According to PBEsol ΔSCF on r2SCAN+rVV10 geometries, an O atom (in a molecule with no bond to the surface; bonded to H and C; donating an H bond to O) of intact adsorbed acetic acid on SiO2(0001) (α-quartz, 9.7 geminal silanols/nm²) (0.70 nm⁻² coverage) (remark: not checked against measurements) has a BE(O 1s) − BE(O 1s of O bonded to H and C in gaseous AcOH) of -0.33 eV.